Computed values

Task: estimate the scalar-relativistic r2SCAN result for a neutral Li atom interacting with a neutral Sb atom in vacuum (lowest state identified, atoms colliding head-on, vs. initial relative kinetic energy) (remark: not checked against measurements).
Answer: closest-approach distance at 1000 eV 0.3345 Å and closest-approach distance at 3000 eV 0.202 Å

Q: What does optB88-vdW//rev-vdW-DF2 give for the reaction Ru(cymene)(tmm)(g) + 2 CH3OH(g) → Ru(s) + 7 C2H4(g) + 2 CO(g) (cymene: p-cymene, tmm: trimethylenemethane) (remark: this method missed its lab check, putting depositions too far uphill)?
A: The electronic reaction energy ΔE_r is 4.86 eV, the ΔG at 200 °C with each gas at 1 bar is -0.44 eV, the ΔG at 300 °C with each gas at 1 bar is -1.41 eV and the ΔG at 400 °C with each gas at 1 bar is -2.38 eV.

Q: What does rev-vdW-DF2 give for a 3-layer stack of MoSe2 in AbA BcB CaC stacking (sites lettered from the bottom, anions in capitals) (remark: not checked against measurements)?
A: The VBM energy with the top-side vacuum level set to zero is -5.318 eV and the E_CBM w.r.t. the vacuum above the top surface is -4.308 eV.

Task: estimate the ωB97M-V//ωB97X-D3(BJ) result for gaseous CFCl (name: chlorofluoromethylene).
Answer: ΔE for cation relaxation from the neutral equilibrium structure -0.86 eV and energy of the relaxed anion relative to the anion at the neutral geometry -0.44 eV

Task: estimate the r2SCAN on r2SCAN+rVV10 geometries result for a free-standing (001) film of 6 cation layers cut from polar orthorhombic (Pca21) HfO2 (polar axis c, 1×2 cell, with 2 × (OH⁻ added on the positive face and H⁺ added on the negative face), doped with 2 Dy for Hf and 1 O vacancy per 52 Å² cell, dopants in the outermost cation layer at the polarization's negative face) (remark: not checked against measurements).
Answer: solution energy (taking up bixbyite Dy2O3 and giving off monoclinic HfO2) -0.454 eV per Dy

Q: What does RPBE//rev-vdW-DF2 give for cyclo[CCHCHCHCH] bound to the Si termination of MnP-type RhSi(011) (indexed with b < a < c) (remark: the same calculation in rev-vdW-DF2 missed its lab check)?
A: The E_form using CH₄ gas and H₂ gas as references is 7.06 eV.

Q: What does PBEsol + Boltzmann transport give for face-centered cubic Ir(110) with a 0.5 ML homoepitaxial adlayer of randomly occupied lattice sites (sample-averaged (N = 2), 125 Å² surface area per cell) (remark: the same calculation in r2SCAN missed its lab check)?
A: The diffuse scattering fraction 1 - p (0 for specular scattering) is 0.802, the thickness-normalized surface resistivity contribution, Δρ·t per surface, thick film, current-direction average is 5.57 μΩ cm nm, the excess resistivity × film thickness per surface, thick-film limit, for current flow along [1-10] is 4.45 μΩ cm nm and the excess resistivity × film thickness per surface, thick-film limit, for current flow along [001] is 6.70 μΩ cm nm.

Task: estimate the DFT-HSE06 result for a defect pair of an interstitial iron atom and an interstitial hydrogen atom in diamond cubic silicon (space group Fd-3m, no. 227) (total magnetic moment 2 μB for q = +1 and 3 μB for q = 0, metastable configuration at q = 0) (remark: other motions may carry the capture; one vibration describes it poorly; from an extrapolated curve; such barriers missed their lab check, and real ones can be far lower).
Answer: Marcus barrier height for hole trapping at the defect with charge 0 0.03 eV